crystal  space group  method  result
orthorhombic Hf4BC2  Cmcm  r2SCAN  imaginary part of the dielectric constant due to interband transitions at 0.5 eV 51; imaginary part of the dielectric constant due to interband transitions at 0.75 eV 36; imaginary part of the dielectric constant due to interband transitions at 1 eV 22; imaginary part of the dielectric constant due to interband transitions at 1.25 eV 17; imaginary part of the dielectric constant due to interband transitions at 1.5 eV 14; imaginary part of the dielectric constant due to interband transitions at 2 eV 17
Sc4Ru3Au  P4/mmm  r2SCAN  imaginary part of the dielectric constant due to interband transitions at 3 eV 13; imaginary part of the dielectric constant due to interband transitions at 5 eV 11
cubic RhCaAs  P213  r2SCAN  imaginary part of the dielectric constant due to interband transitions at 0.5 eV 41; imaginary part of the dielectric constant due to interband transitions at 0.75 eV 42; imaginary part of the dielectric constant due to interband transitions at 1 eV 35; imaginary part of the dielectric constant due to interband transitions at 1.25 eV 24; imaginary part of the dielectric constant due to interband transitions at 1.5 eV 15; imaginary part of the dielectric constant due to interband transitions at 2 eV 17
rhombohedral Hf4AgN3  R-3m  r2SCAN  imaginary part of the dielectric constant due to interband transitions at 3 eV 5.2; imaginary part of the dielectric constant due to interband transitions at 5 eV 4.7